Calculated properties

Ge1 Hf6 Sn2, (10-10)-oriented film, film thickness ~13 Å, plane indexed on the ordered lattice, Pb replacing the outermost Sn atoms by DFT-PBEsol -> mean nearest-neighbour (NN) spacing 2.790 Å, vertical height h between the lowest and highest atoms 11.54 Å, nearest-neighbour distance from a substitution site to the rest of the slab 2.908 Å
ordered SnAs0.8P0.2 (100) (I4/mmm, #139), film 8.0 angstroms in thickness by DFT-r2SCAN -> mean nearest-neighbour (NN) spacing 2.700 Å, distance between the top and bottom atomic planes of the slab 6.809 Å, smallest interatomic separation 2.578 Å
Ag2GeTe3 (Imm2), (010) surface, 13.1 Å film by DFT-r2SCAN -> mean nearest-neighbour (NN) spacing 2.641 Å, distance between the top and bottom atomic planes of the slab 11.14 Å, smallest interatomic separation 2.549 Å
N1 Sc3 Zn1 (10-10) (R-3c, #167), film 5.3 angstroms in thickness by DFT-r2SCAN -> mean nearest-neighbour (NN) spacing 2.200 Å, distance between the top and bottom atomic planes of the slab 4.996 Å, smallest interatomic separation 1.933 Å
I1 O6 Pb1 Sc1 (11-20) (P312, #149), film 10.7 angstroms in thickness by DFT-r2SCAN -> mean nearest-neighbour (NN) spacing 1.926 Å, distance between the top and bottom atomic planes of the slab 10.37 Å, smallest interatomic separation 1.767 Å
Cu1 Ni4 Se8 (001) (F-43m, #216), film 4.9 angstroms in thickness by DFT-r2SCAN -> mean nearest-neighbour (NN) spacing 2.333 Å, distance between the top and bottom atomic planes of the slab 2.887 Å, smallest interatomic separation 2.331 Å
Ca1 Pb1 (110) (P4/mmm, #123), film 10.1 angstroms in thickness by DFT-r2SCAN -> mean nearest-neighbour (NN) spacing 3.352 Å, distance between the top and bottom atomic planes of the slab 7.762 Å, smallest interatomic separation 3.328 Å
IrCo3 (P-6m2), (11-20) surface, 5.2 Å film by DFT-PBEsol -> mean nearest-neighbour (NN) spacing 2.371 Å, distance between the top and bottom atomic planes of the slab 3.659 Å, smallest interatomic separation 2.309 Å
RbCo2Se2 (I4/mmm), (101) surface, 3.7 Å film by DFT-PBEsol -> mean nearest-neighbour (NN) spacing 2.502 Å, distance between the top and bottom atomic planes of the slab 2.814 Å, smallest interatomic separation 2.254 Å
ordered Hf0.5Ti1.5Mn (101) (P4/mmm, #123), film 8.6 angstroms in thickness by DFT-r2SCAN (remark: doubtful) -> mean nearest-neighbour (NN) spacing 2.580 Å, distance between the top and bottom atomic planes of the slab 8.080 Å, smallest interatomic separation 2.397 Å
Bi1 Cs1 Na2 (10-11) (P-3m1, #164), film 8.9 angstroms in thickness by DFT-HSE06 -> mean nearest-neighbour (NN) spacing 3.280 Å, distance between the top and bottom atomic planes of the slab 9.536 Å, smallest interatomic separation 3.056 Å
ordered Mg0.5Cd0.5S (010) (Cm, #8), film 10.2 angstroms in thickness by DFT-HSE06 -> mean nearest-neighbour (NN) spacing 2.433 Å, distance between the top and bottom atomic planes of the slab 8.505 Å, smallest interatomic separation 2.360 Å
Hf5 Mg1 N6 (010) (C2/m, #12), film 14.2 angstroms in thickness by DFT-r2SCAN -> mean nearest-neighbour (NN) spacing 2.194 Å, distance between the top and bottom atomic planes of the slab 12.65 Å, smallest interatomic separation 2.085 Å
Ag1 O4 P1 Zn1 (100) (I-4, #82), film 10.2 angstroms in thickness by DFT-HSE06 -> mean nearest-neighbour (NN) spacing 1.694 Å, distance between the top and bottom atomic planes of the slab 9.750 Å, smallest interatomic separation 1.498 Å
Al1 Ga2 In1 O6 (001) (C2/c, #15), film 7.8 angstroms in thickness by DFT-HSE06 -> mean nearest-neighbour (NN) spacing 1.866 Å, distance between the top and bottom atomic planes of the slab 6.894 Å, smallest interatomic separation 1.737 Å
In1 S1 Sc2, (11-20)-oriented film, film thickness ~9 Å, plane indexed on the ordered lattice, Te replacing the outermost S atoms by DFT-PBEsol -> mean nearest-neighbour (NN) spacing 2.621 Å, vertical height h between the lowest and highest atoms 8.462 Å, nearest-neighbour distance from a substitution site to the rest of the slab 2.803 Å
Rh2Co, (0001) film, about 13 Å thick ({111} on the underlying cubic axes), with Ag for the outermost Rh by DFT-PBEsol -> mean nearest-neighbour (NN) spacing 2.540 Å, vertical height h between the lowest and highest atoms 10.83 Å, nearest-neighbour distance from a substitution site to the rest of the slab 2.861 Å
ordered Ba0.5Ca0.5Au (110) (P4/mmm, #123), film 5.3 angstroms in thickness by DFT-r2SCAN -> mean nearest-neighbour (NN) spacing 2.998 Å, distance between the top and bottom atomic planes of the slab 3.043 Å, smallest interatomic separation 2.887 Å
I6 Li2 Se1 (R-3, #148), atomically thin sheet, 3L by HSE06+D3 -> mean nearest-neighbour (NN) spacing 2.822 Å, vertical height h between the lowest and highest atoms 16.86 Å, mean interlayer spacing ⟨d⟩ 6.794 Å
Al1 Hf1 Ni1 (10-10) (P-62m, #189), film 5.9 angstroms in thickness by DFT-r2SCAN -> mean nearest-neighbour (NN) spacing 2.509 Å, distance between the top and bottom atomic planes of the slab 4.560 Å, smallest interatomic separation 2.386 Å
CaRhSb2 (P4/nmm), (101) surface, 7.9 Å film by DFT-r2SCAN -> mean nearest-neighbour (NN) spacing 2.771 Å, distance between the top and bottom atomic planes of the slab 7.213 Å, smallest interatomic separation 2.515 Å
Ir1 Rh1 W2, (110)-oriented film, about 8 Å thick, with copper in place of the outermost rhodium by DFT-PBEsol -> mean nearest-neighbour (NN) spacing 2.621 Å, vertical height h between the lowest and highest atoms 5.589 Å, nearest-neighbour distance from a substitution site to the rest of the slab 2.606 Å
Se2 Zr1 (P-6m2, #187), atomically thin sheet, 1L by HSE06+D3 -> mean nearest-neighbour (NN) spacing 2.704 Å, vertical height h between the lowest and highest atoms 3.337 Å, unit-cell parameter a 3.686 Å
Ge1 Mn2 Rh3 (010) (Cmmm, #65), film 12.8 angstroms in thickness by DFT-PBEsol -> mean nearest-neighbour (NN) spacing 2.526 Å, distance between the top and bottom atomic planes of the slab 10.78 Å, smallest interatomic separation 2.449 Å